Calculated properties

| formula | space group | system | theory | remark | result |
|---|---|---|---|---|---|
| Ni3Al | Pm-3m | L12-ordered, fully relaxed [111] tensile test | PBEsol | past the first instability in PBEsol | volume change at 12.5% tensile strain 8.5 %; volume change at 15% tensile strain 10.3 %; volume change at 17.5% tensile strain 12.2 %; volume change at 20% tensile strain 14.2 %; volume change at 22.5% tensile strain 16.2 %; volume change at 25% tensile strain 18.3 % |
| AlN | F-43m | (111)[11-2] shear loading, all other σij = 0 | r2SCAN | - | change in volume when sheared to 1.4% strain 0.0 %; change in volume when sheared to 3.5% strain 0.0 %; change in volume when sheared to 7% strain -0.2 %; change in volume when sheared to 10.5% strain -0.4 %; change in volume when sheared to 14% strain -0.7 %; change in volume when sheared to 17.5% strain -1.2 % |
| NbN | Fm-3m | [111] tensile test at a constant confining pressure of 4 GPa, other stresses relaxed, stress and strain measured from the hydrostatically compressed state | r2SCAN | in r2SCAN the structure is unstable, or nearly so, even before it's strained | volume change at 45% tensile strain 20.1 %; volume change at 47.5% tensile strain 21.8 %; volume change at 50% tensile strain 23.4 %; volume change at 52.5% tensile strain 25.1 %; volume change at 55% tensile strain 26.8 %; volume change at 57.5% tensile strain 28.6 % |
| ZrO2 | Pca2_1 | polar orthorhombic, axes b < c < a, uniaxial tension along [100], other stresses relaxed | r2SCAN | - | volume change at 5.6% tensile strain 4.4 %; volume change at 6.2% tensile strain 7.8 %; volume change at 7.5% tensile strain 8.8 % |
| Mo | Im-3m | ordered Ni-for-Mo substitution (1 per 16 Mo sites), charge-neutral Mo15Ni cell with Pm-3m symmetry, uniaxial tensile loading along [100], all other stress components relaxed to zero | r2SCAN | - | volume change at 12.5% tensile strain 4.3 %; volume change at 13.8% tensile strain 4.3 %; volume change at 15% tensile strain 4.3 % |
| VSi2 | P6_222 | C40, [01-10](0001) shear, all other σij = 0 | r2SCAN | - | change in volume when sheared to 1.4% strain 0.0 %; change in volume when sheared to 3.5% strain 0.0 %; change in volume when sheared to 7% strain 0.1 %; change in volume when sheared to 10.5% strain 0.1 %; change in volume when sheared to 14% strain 0.3 %; change in volume when sheared to 17.5% strain 0.6 % |
| CdSe | F-43m | under uniaxial tension along [100], all other stress components relaxed | r2SCAN | past the first instability in r2SCAN | volume change at 42.5% tensile strain 11.0 %; volume change at 45% tensile strain 11.8 %; volume change at 47.5% tensile strain 11.7 %; volume change at 50% tensile strain 11.3 %; volume change at 52.5% tensile strain 8.1 % |
| RuSi | Pm-3m | under uniaxial tension along [211], all other stress components relaxed | r2SCAN | past the first instability in r2SCAN | volume change at 22.5% tensile strain 9.8 %; volume change at 25% tensile strain 10.9 %; volume change at 27.5% tensile strain 11.9 % |
| TiAl3 | I4/mmm | D0₂₂, [001] uniaxial-stress tension (transverse and shear stresses zero) | r2SCAN | - | volume change at 1% tensile strain 0.7 %; volume change at 2.5% tensile strain 1.8 %; volume change at 5% tensile strain 3.7 %; volume change at 7.5% tensile strain 5.7 %; volume change at 10% tensile strain 7.8 %; volume change at 12.5% tensile strain 9.9 % |
| PtAl2 | Fm-3m | fluorite-type structure, in tension along [211], other stresses relaxed | r2SCAN | - | volume change at 1% tensile strain 0.3 %; volume change at 2.5% tensile strain 0.7 %; volume change at 5% tensile strain 1.4 %; volume change at 6.2% tensile strain 1.6 % |
| Ni3Si | Pm-3m | L12 structure, in tension along [100], other stresses relaxed | r2SCAN | run without spin, though a magnetic state lies lower at the highest stress; past the first instability in r2SCAN | volume change at 20% tensile strain 10.6 %; volume change at 22.5% tensile strain 12.1 %; volume change at 25% tensile strain 13.9 %; volume change at 27.5% tensile strain 15.3 %; volume change at 30% tensile strain 17.0 %; volume change at 32.5% tensile strain 18.6 % |
| ZrN | Fm-3m | under uniaxial tension along [221], all other stress components relaxed | r2SCAN | - | volume change at 1% tensile strain 0.4 %; volume change at 2.5% tensile strain 1.1 %; volume change at 5% tensile strain 2.3 %; volume change at 7.5% tensile strain 3.5 %; volume change at 10% tensile strain 4.8 %; volume change at 12.5% tensile strain 6.2 % |
| Ge3N4 | P6_3/m | β-Si3N4 structure, (01-10)[0001] shear, other stress components relaxed | r2SCAN | - | change in volume when sheared to 1.4% strain 0.0 %; change in volume when sheared to 3.5% strain 0.0 %; change in volume when sheared to 7% strain -0.1 %; change in volume when sheared to 10.5% strain -0.3 %; change in volume when sheared to 14% strain -0.7 %; change in volume when sheared to 17.5% strain -1.1 % |
| NbAl3 | I4/mmm | D0₂₂ type, tensile loading along [001] superimposed on 2 GPa hydrostatic tension held fixed, remaining stresses relaxed, stress and strain referred to the hydrostatically stretched state | r2SCAN | - | volume change at 15% tensile strain 12.7 % |
| GeTe | R3m | polar rhombohedral structure, in biaxial tension in (10-10), equal strains in the plane, free along its normal | r2SCAN | - | volume strain εV at 0.8% in-plane biaxial strain 1.1 %; volume strain εV at 2% in-plane biaxial strain 2.8 %; volume strain εV at 4% in-plane biaxial strain 5.7 % |
| PtSi | Pnma | MnP-type structure, axes b < a < c, in shear on (101) along [010], other stresses relaxed | r2SCAN | in r2SCAN the structure is unstable, or nearly so, even before it's strained | change in volume when sheared to 1.4% strain 0.0 %; change in volume when sheared to 3.5% strain 0.1 %; change in volume when sheared to 7% strain 0.4 %; change in volume when sheared to 10.5% strain 0.9 %; change in volume when sheared to 12.2% strain 1.3 %; change in volume when sheared to 14% strain 1.8 % |